* (100)-cut slab of B1-ZnO (Fm-3m) with 12 cationic layers and vacuum on both sides, bare: r2SCAN+rVV10 (remark: the same calculation in HSE06 missed its lab check; the k-mesh can miss a band edge) depth of the bulk valence band maximum below the average of the two surface vacuum levels 5.30 eV
* monoclinic HfO2 [P21/c], Au on Hf's site, in its lowest form at each charge: HSEsol (remark: the supercell may bias an open shell's anisotropy; not checked against measurements) lowest principal value of the force dipole tensor at defect charge q = +2, Fermi level at the top of the valence band (positive when it dilates the crystal) -10.5 eV, middle eigenvalue of the elastic dipole tensor, charge state +2, EF at the valence band maximum (positive for lattice expansion) 3.0 eV, highest principal component of the elastic dipole tensor, P_max (charge state +2, Fermi level at the valence band maximum, positive for expansion of the host) 3.7 eV
* Al4Ca [I4/mmm], randomly placed Al atoms on Ca sites, 6.0 per 100 lattice sites, or 30% of the Ca sites: PBEsol (remark: the lattice partly rebuilt itself on relaxing; a cell changed shape, which a film might not allow) root mean square deviation (RMSD) of atomic positions from the lattice sites 0.54 Å, largest principal strain against the perfect crystal at equal volume (in any cell, uncertain by up to 2 points) 6.4 %
* clean Mo(110) compared with amorphous HfO₂ with an OH density of 6.7 nm⁻², initial uptake of tetrakis(dimethylamido)hafnium after the inhibitor butylphosphonic acid (100 Pa; a layer with a one-molecule gap in each cell wherever it stays), precursor at 10 Pa: transition-state theory on r2SCAN+rVV10 (no better than guessing on published processes) (remark: this method missed its lab check on sticking probabilities; first steps on ideal surfaces, not a film's selectivity; one patch of a glass that a learned potential made; the limits are for a further step that takes 1 s or no time; this approach missed its lab check on selectivity; uptake on HfO2 may be too high; uptake on Mo(110) may be too low) lower limit of log10 of the uptake-rate ratio Mo(110)/HfO₂ at 350 °C -38.0, orders of magnitude by which uptake on Mo(110) is faster than on HfO₂ at 350 °C, upper limit -35.7
* gas-phase DI process e⁻ + SiH(OH) → 2e⁻ + SiH⁺ + OH: B2GP-PLYP-D3(BJ)//ωB97X-D3(BJ) (remark: not checked against measurements) minimum energy thermochemically required for the reaction at 0 K 12.94 eV
* Mg-decorated Σ11 (113)[11̄0] STGB of FCC Ir, 1.17 solute atoms per nm²: RPBE (remark: the same calculation in r2SCAN missed its lab check) segregation energy at the most stable site, relative to the most stable site in bulk Ir (negative = bound) -0.24 eV
* HBr-adsorbed bixbyite In₂O₃(111) (3.4 HBr/nm², initially bare), 1.78 nm² cell: r2SCAN+rVV10 (remark: from a provisional projection) mean Br-In ICOHP for added Br bonded to 2 In -2.98 eV, avg. Br-In bond order from ICOBI, added Br on 2 In 0.45
* restructured, hydroxylated h-La₂O₃(0001) surface bearing OH, after OH-to-F exchange at 5.0 sites per nm², reaction OH(surface) + 1/2 F2(g) → F(surface) + 1/2 O2(g) + 1/2 H2(g), 1.20 nm² cell: rev-vdW-DF2//r2SCAN+rVV10 (remark: not checked against measurements) coverage-averaged reaction energy, 0 → this coverage -1.11 eV